ordered W$_{0.875}$Mo$_{0.125}$ (space group #115), +2% axial strain in the [110] direction
functional: r2SCAN
lattice constant a: 5.090 Å
lattice constant c: 5.029 Å
density: 17.63 g/cm³
mean distance to the nearest neighbour: 2.602 Å
shortest distance from Mo to its first shell of neighbours: 2.515 Å
longest distance from Mo to its first shell of neighbours: 3.140 Å

Cs3RbClI3 (space group R-3m)
functional: PBEsol
lattice constant a: 12.35 Å
lattice constant c: 7.688 Å
density: 4.420 g/cm³
mean distance to the nearest neighbour: 3.787 Å
shortest distance from Cl to its first shell of neighbours: 3.787 Å
longest distance from Cl to its first shell of neighbours: 3.844 Å

KFeTe$_2$ (space group #15)
functional: PBE
lattice constant a: 7.791 Å
lattice constant b: 12.68 Å
lattice constant c: 5.930 Å
density: 4.313 g/cm³
mean distance to the nearest neighbour: 2.809 Å
β of the conventional cell: 113.0 °

ordered Cd$_{0.5}$Zn$_{0.5}$S$_{0.75}$Se$_{0.25}$ (space group #156)
functional: PBEsol
lattice constant a: 3.976 Å
lattice constant c: 13.26 Å
density: 4.855 g/cm³
mean distance to the nearest neighbour: 2.406 Å